crystal & symmetry & system & theory & remark & result \\
\hline
Cu2Cd Laves phase & P63/mmc, hexagonal & r2SCAN structure & r²SCAN+SOC + Boltzmann transport with a constant mean free path & the same calculation in r2SCAN missed its lab check & ordinary weak-field Hall coefficient at 295 K (negative if electron-like) (field along a) -0.572 ×10⁻¹⁰ m³/C; ordinary weak-field Hall coefficient at 295 K (negative if electron-like) (field along c) -0.771 ×10⁻¹⁰ m³/C; ordinary weak-field Hall coefficient at 295 K (negative if electron-like) (averaged over directions) -0.638 ×10⁻¹⁰ m³/C \\
reaction Mo(CO)6* → Mo(CO)5* + CO* on Si-terminated tetragonal MoSi2(112) precovered with 15.7 Si per nm² & - & 1.65 nm² cell & rev-vdW-DF2 & this method puts whole depositions too far uphill; the surface itself rearranges; the layer rearranges into a lower form than its reference; the search may have missed a lower arrangement of the layer; the layer is metastable & reaction energy (each species adsorbed separately) -0.33 eV \\
gaseous MoH3 & - & name: molybdenum trihydride & binary-encounter-Bethe (BEB) theory on Hartree-Fock orbitals with an ωB97M-V threshold & not checked against measurements; Hartree-Fock's electronic state may differ from DFT's & total electron-impact ionization cross section at 10 eV 0.102 Å²; total electron-impact ionization cross section at 12 eV 0.349 Å²; total electron-impact ionization cross section at 15 eV 1.66 Å²; total electron-impact ionization cross section at 20 eV 3.48 Å²; total electron-impact ionization cross section at 30 eV 5.49 Å²; total electron-impact ionization cross section at 50 eV 6.68 Å² \\
reaction Mo(Cp)* + O* → Mo(cyclo[CCHCHCHCH])* + OH* on Mo(321) & - & - & rev-vdW-DF2 & this method missed its lab check & activation barrier from the separately adsorbed reactants 1.20 eV \\
ordered Hf0.5Zr0.5O2 & Pc, monoclinic & Ti at the Hf position, polar orthorhombic phase, Hf and Zr in alternate (001) planes, charge -1, spin 1/2, about C1 symmetry, nucleus: Zr with 7 O at 2.05 to 2.25 Å, 3.42 Å from the atom with the most spin & r²SCAN on HSE06 geometries & not checked against measurements & quadrupole coupling eQVzz/h of ⁹¹Zr -15.9 MHz \\
gaseous NiCp(NO) & - & - & ωB97M-V//PBE0-D3(BJ) & spin-contaminated & ground-state spin multiplicity 1 \\
amorphous Ta2O5 with 4.7 OH per 100 Å² of surface & - & reaction O-H* + RuO4 → O-RuO3(OH)*, 1.27 nm² cell & optB88-vdW//r²SCAN+rVV10 & not checked against measurements; one patch of a glass that a learned potential made; the slab has a lower form & reaction energy (from the separated reactants to the adsorbed products) 0.33 eV \\
H-terminated Si(111) & - & reaction Si2H6(g) + H* → SiH3* + SiH4(g) (exchange with a surface group; the molecule's Si atom gives one of its own H atoms to the leaving group, and takes the surface's) at a surface Si atom, 1.15 nm² cell & rev-vdW-DF2//r²SCAN+rVV10 & not checked against measurements; a higher saddle may lie on the way & activation barrier (from the adsorbed state) 1.63 eV; transition-state energy (relative to the separated reactants) 1.40 eV; reverse barrier (from the adsorbed products) 1.87 eV; overall barrier (largest rise from any state to a later one, desorption included) 1.63 eV \\